With r2SCAN meta-GGA, we obtain for RaLa$_{2}$Y$_{2}$Sc$_{2}$HfO$_{12}$ (space group No. 1) a density of 6.78 g/cm³ and a crystal binding energy relative to isolated atoms of 7.01 eV atom⁻¹.
With r2SCAN+U, we obtain for FeZrO$_{4}$ (space group No. 7) a formation energy per atom of -2.54 eV atom⁻¹.
With r2SCAN+U+rVV10, we obtain for VN2O7 (space group C2/m) a density of 2.53 g/cm³ and a decomposition energy ΔE$_{d}$ (compound minus competing phases) of 15 meV per atom.
With r2SCAN meta-GGA, we obtain for Hf$_{3}$GeC$_{2}$ (space group No. 166) a bulk modulus K of 185 GPa.
Calculations on MgBeC (space group No. 129) with diffusion Monte Carlo on cohesion (with LDA's fixed nodes, against r2SCAN) yield a cohesive energy correction ΔE$_{coh}$ from diffusion quantum Monte Carlo of -0.24 eV atom⁻¹.
Calculations on MnAl$_{3}$Ge (space group No. 1) with r2SCAN meta-GGA yield a volume per atom of 15.4 Å³ per atom.
Calculations on Li$_{15}$Mn$_{4}$O(PO$_{4}$)$_{3}$P$_{4}$ (space group No. 111) with HSE06 hybrid DFT yield a largest local moment of 4.18 μ_B, a volume magnetization μ$_{0M}$ of 0.00 T and an energy by which FM order is favored over the best competing order of -369 meV per magnetic atom.
Calculations on Cs$_{2}$PbFeI$_{5}$F (space group No. 8) with r2SCAN+U yield a density of 5.01 g/cm³.
Calculations on BiAuO$_{2}$ (space group No. 11) with HSE06 hybrid DFT yield a calculated minimum direct energy gap of 2.45 eV.
Calculations on the (211) Mn$_{3}$Co$_{4}$Al surface (space group No. 229) with r2SCAN meta-GGA yield a γ$_{surf}$ of 2.67 J/m2.
With r2SCAN+U, we obtain for CuNiCoFeO$_{4}$ (space group No. 8) a volume per atom of 10.4 Å³ per atom.
Calculations on NaCuTe (space group No. 129) with HSE06 hybrid DFT yield a calculated band gap of 1.75 eV.